First-principles data

We ran RPBE+D4 on H diffusion along the coincidence interface of Ru(0001) with two sheets of graphene (matched at 13:16 surface cells, rotated by 13.9°, graphene strained by -1% and -1%) (remark: the same calculation in r2SCAN missed its lab check; an idealized interface; its electronic state is unsure; its dispersion energy is unsure) and found that its energy of the substitutional H above the most stable state of H there is 1.34 eV and its energy of the interstitial H above the most stable state of H there is 0.00 eV.
We ran HSE on an As_Si substituent at a Si dangling-bond site with three N back-bonds near the Si3N4/polar-GaN interfaces (5.1 Å into the amorphous Si3N4 from interface 2, the N face, (000-1), of GaN against Si3N4) (remark: one site in one model; shallow levels aren't counted) and found that its stable charge with the Fermi level at the VBM of GaN is 0.00 e and its stable charge with the Fermi level at the CBM of GaN is -1 e.
We ran r²SCAN on Ga vacancy point defect near the junction of GaN(0001) and Al0.5Ga0.5N lattice-coherent with it in the plane (6.2 Å into the GaN from interface 1, the Ga face, (0001), of GaN against Al0.5Ga0.5N, at a site bonded to 4 N) (remark: one site in one model; a metastable level in HSE06; a broken-symmetry spin state; the same calculation in HSE06 missed its lab check) and found that its transition level above valence band of GaN (+1/0) is 0.05 eV.
When an In atom (bonded to 5 O; 3.98 Å from the defect) at an O vacancy (charge +2; the missing O was bonded to 1 In and 2 Ga; nearest metals Ga at 2.6 Å, In at 2.6 Å, Ga at 2.8 Å, Ga at 3.0 Å and Ga at 3.2 Å) in amorphous oxide with a metal composition of In:Ga:Zn = 1:4:1 is calculated with r²SCAN (remark: such values missed their lab check, which had only other elements; a learned potential made the glass; the sign means little, as η is near 1), the quadrupole coupling C_Q of ¹¹⁵In is 66 MHz and the field-gradient asymmetry η is 1.
We ran r2SCAN on r2SCAN+rVV10 geometries on a freestanding Hf0.5Zr0.5O2 membrane with (001) faces and 6 cation layers, derived from the monoclinic P21/c polymorph (Hf and Zr in alternate planes, 2×1 cell, bare, doped with 2 In for Hf and 1 O vacancy per 53 Å² cell, dopants in the second cation layer at the face with the lower vacuum level before doping) (remark: not checked against measurements; includes a lasting rearrangement of the host) and found that its solution energy (taking up bixbyite In2O3 and giving off monoclinic HfO2) is 0.697 eV per In and its change on doping in the vacuum-level step (face with the higher vacuum level before doping minus face with the lower vacuum level before doping) is -0.36 eV.
We ran r2SCAN+rVV10 on Co_4 cluster on the clean AlN(10-10) surface (lowest flat-lying form) and found that its shortest Co-Co distance within the cluster is 2.13 Å, its shortest distance to a surface N atom is 1.88 Å, its net Bader charge on the cluster is 0.03 e, its net Hirshfeld spin moment on the cluster is 8.4 μB and its adhesion energy against the free cluster frozen in this shape (positive if bound) is 7.50 eV.
When an ordered monolayer of the phosphonic acid C4H11O3P (R-PO(OH)2 → RPO3* + H2, R = butyl) on pristine NiAl(110) (3.46 molecules per nm², 2 per cell) is calculated with rev-vdW-DF2 (remark: not checked against measurements; the molecules pull a cation off the surface, and may etch it), the reaction energy per molecule (from the uncoated surface and the gas, negative if favourable) is -3.15 eV and the reaction energy per area (from the uncoated surface and the gas, negative if favourable) is -10.9 eV/nm².
When a surface Ti atom (bonded to 5 N, and to N of the adsorbate; level with the adsorbate-free surface's top heavy atom; one of 4 alike) beside the adsorbed product of the step Sn(NMe2)4 → Sn(NMe2)3* + NMe2* on clean TiN(100) surface (coverage 0.86 per nm²) is calculated with PBEsol ΔSCF on r2SCAN+rVV10 geometries (remark: its lab check passed, but had no case like this; its calibration, in a metal, may not carry over; the product may have lower forms), the core-level Ti 2p3/2 binding energy (from the Fermi level, calibrated to one measured line) is 455.01 eV.
We ran ωB97M-V//ωB97X-D3(BJ) on the gas-phase abstraction WH2Cp2 + O → WHCp2 + OH (remark: this method missed its lab check on transition metals' reaction enthalpies; strong spin-orbit coupling is left out) and found that its reaction enthalpy at 298 K is -127.0 kJ/mol, its Gibbs energy of reaction at 100 °C and 1 bar is -139.1 kJ/mol, its Gibbs energy of reaction at 200 °C and 1 bar is -142.1 kJ/mol, its Gibbs energy of reaction at 300 °C and 1 bar is -145.1 kJ/mol and its Gibbs energy of reaction at 400 °C and 1 bar is -148.1 kJ/mol.
When an O atom (bonded to 2 In and 1 Zn; 3.91 Å from the defect) at an O vacancy holding one H (charge -1; as H on metal; the missing O was bonded to 2 In and 2 Zn; nearest metals In at 1.7 Å, In at 2.0 Å, Zn at 2.3 Å, Zn at 2.9 Å and Ga at 3.6 Å) in amorphous In-Ga-Zn oxide (In:Ga:Zn = 5:1:3) is calculated with LAK on r2SCAN geometries (remark: such values missed their lab check; a learned potential made the glass; it may ionize in a larger cell; metals trap two of the electrons, and in HSE06 such forms are almost never as stable as charge +1), the quadrupole coupling C_Q of ¹⁷O is 4.91 MHz.
We ran r²SCAN on Si-site Ti in alpha-Si3N4 (on the 6c site with 4 N neighbours at a mean 1.74 Å) and found that its distance from the Ti atom to its nearest neighbour, N (charge -3) is 1.99 Å and its displacement of the Ti atom from the lattice site (charge -3) is 0.35 Å.
We ran RPBE//r2SCAN+rVV10 on Br-substituted hydroxylated hexagonal La2O3(0001) (rearranged OH termination, 5.0 OH replaced per nm²) (1.20 nm² cell) (remark: a rebuilt layer, which a real surface needn't reach) and found that its shift of the vacuum level from the unmodified surface (against the potential deep in the slab) is 2.35 eV.
We ran ωB97M-V/C-PCM//B3LYP-D4 on the cleavage of the Si–N bond by aqueous H2F3⁻ in the Si(CH2SiH3)(OH)2-NHSiH3 cluster model of SiCN (3 further explicit waters, etchant at 1 mol/L, associative path) (remark: this method missed its lab check; ωB97M-V's Si-N barriers are far below those from measured etch rates) and found that its Gibbs energy barrier at 25 °C (largest rise from the reactants or any minimum reached first) is 63.5 kJ/mol and its log10 of the Eyring rate per bond in s⁻¹ (25 °C, 1 mol/L of etchant) is 1.7.
We ran r2SCAN+rVV10//rev-vdW-DF2 on HF adsorbed on Si-terminated HfSi(210) (axes b < c < a) (remark: the same calculation in rev-vdW-DF2 missed its lab check) and found that its adsorption energy (negative if bound) is -0.75 eV.
We ran r²SCAN on Si diffusion along the Σ3 (112)[1-10] symmetric tilt grain boundary in fcc Ir (remark: this method missed its lab check) and found that its activation energy including any defect formation (along [1-10]) is 2.36 eV and its activation energy including any defect formation (along [11-1]) is 2.82 eV.
We ran r²SCAN on Au_Cu in a-Cu50Zr50 (mean over sites) (remark: this method missed its lab check; a learned potential made the glass; some hops end in hardly any well; sites were chosen for an easy hop of the host's atom) and found that its activation energy of the vacancy hop relative to Cu's own (barrier difference less binding) is -0.21 eV.